Computed values

the reaction CH3CNHCH* → CH3CNCH* + H* on Co/Si-terminated CoSi2(110) was studied in r2SCAN+rVV10//rev-vdW-DF2 (remark: not checked against measurements), where its reaction energy with each species adsorbed separately equals 0.01 eV.
Within DFT-r2SCAN, an In atom (bonded to 6 O; 3.82 Å from the defect) at an O vacancy holding one H (charge -1; as H on metal; the missing O was bonded to 1 In and 2 Ga; nearest metals Ga at 1.7 Å, In at 1.9 Å, Ga at 2.1 Å, Ga at 3.1 Å and Ga at 3.6 Å) in a-InGaO (In:Ga = 1:5) (remark: such values missed their lab check, which had only other elements; a learned potential made the glass; metals trap two of the electrons, and in HSE06 such forms are almost never as stable as charge +1; the sign means little, as η is near 1) is found to have a C_Q(¹¹⁵In) of -188 MHz and a quadrupolar asymmetry parameter ηQ of 0.93.
A free-standing 1.48 nm thick (110) film of OsAl in Pm-3m (7 atomic layers) was studied in RPBE on rescaled r2SCAN geometries (remark: this method missed its lab check on elements' work functions), where its work function Φ equals 4.73 eV.
Within LAK on r2SCAN geometries, an In atom (bonded to 6 O; 3.79 Å from the defect) at an O vacancy (charge 0; the missing O was bonded to 4 In; nearest metals In at 2.0 Å, In at 2.0 Å, In at 2.5 Å, In at 2.6 Å and In at 3.3 Å) in amorphous In-Zn oxide (In:Zn = 2:1) (remark: such values missed their lab check, which had only other elements; a learned potential made the glass; it may ionize in a larger cell; includes a lasting rearrangement of the glass) is found to have a C_Q(¹¹⁵In) of 169 MHz.
Within HSE06 on r2SCAN geometries, an In atom (bonded to 5 O; 2.80 Å from the defect) at an O vacancy holding one H (charge +1; as H on metal; the missing O was bonded to 1 In and 2 Zn; nearest metals Zn at 1.9 Å, Zn at 1.9 Å, In at 2.8 Å, Ga at 3.2 Å and Ga at 3.4 Å) in amorphous indium gallium zinc oxide with an atomic ratio of In:Ga:Zn = 1:1:2 (remark: such values missed their lab check, which had only other elements; a learned potential made the glass) is found to have a C_Q(¹¹⁵In) of -451 MHz.
Within r2SCAN+rVV10//rev-vdW-DF2, the reaction RuO(EtCp)* → Ru(EtCp)* + O* on Ru(10-15) precovered with 11.8 O per nm² (supercell area of 1.35 nm²) (remark: the same calculation in rev-vdW-DF2 missed its lab check on clean surfaces' barriers; the layer rearranges into a higher form than its reference, and a lower one may exist; the search may have missed a lower arrangement of the layer) is found to have an activation barrier relative to the adsorbed reactant of 1.04 eV.
Sb-site-doped InSb (F-43m) with 2.3×10²⁰ S atoms per cm³ (1.56% of that sublattice) (neutral dopant repeated periodically, cell clamped at the dopant-free r2SCAN+rVV10 lattice, SO coupling ignored) was studied in DFT-r2SCAN (remark: the same calculation in HSE06 missed its lab check), where its calculated Δ(EC − EV) on doping for the host-like band edges equals -0.101 eV.
A surface Si atom (bonded to H and 3 Si; 0.8 Å below the adsorbate-free surface's top heavy atom) beside reacted Br2 (split into 2 × Br (on Si)) on Si(111):H with a single H on every topmost Si atom (θ = 0.87 nm⁻²) was studied in r2SCAN on r2SCAN+rVV10 geometries (remark: other products may be lower), where its Bader atomic charge q(Si) in the electronic ground state equals 0.53 e and its QTAIM charge of Si in the presence of the core hole, including the hole's charge equals -0.83 e.
The reaction N-H* + AlMe3 → N-AlMe2* + CH4 (first ligand exchange) on NH-terminated TiN(111) with NH at every N site of the next layer (0.93 nm² supercell) was studied in rev-vdW-DF2//r2SCAN+rVV10 (remark: r2SCAN+rVV10 missed its lab check on barriers), where its forward reaction barrier from the adsorbed state equals 0.64 eV, its ETS − E(separated reactants) equals -0.16 eV, its reverse activation barrier measured from the adsorbed final state equals 1.78 eV and its ΔE‡_overall, largest rise from any state to a subsequent one, desorption step included equals 0.64 eV.
Substitutional O on the P site at the Ga-core 30° Shockley partial in gallium monophosphide in F-43m, cubic (Burgers vector 1/6⟨112⟩, line along ⟨110⟩, glide plane (111), core structure: glide set, with its core atoms paired along the line, one defect per 15.4 Å of line) was studied in DFT-r2SCAN (remark: this method missed its lab check in Si), where its dislocation binding energy of the defect with charge 0, positive if attractive equals 0.72 eV.
substitutional F at the O site in a-InGaZnO with In:Ga:Zn = 1:3:2 (where the host O had one 1.87 Å bond to Ga and two bonds to In of 2.07 and 2.07 Å) was studied in HISS (remark: a learned potential made the glass; not checked against measurements; one site in one model), where its Fermi level, counted upwards from the conduction band minimum, at which the ion takes two electrons and parts into a neutral O vacancy and a distant ion (charge +1) equals -0.17 eV.
Within r2SCAN+rVV10//rev-vdW-DF2, the reaction Mo(NH3)(CO)5* → Mo(CO)5* + NH3* on Mo/N-terminated β-Mo2N(001) (remark: this method puts whole depositions too far uphill; the program warned about an electronic state) is found to have a reaction energy with each species adsorbed separately of -0.87 eV.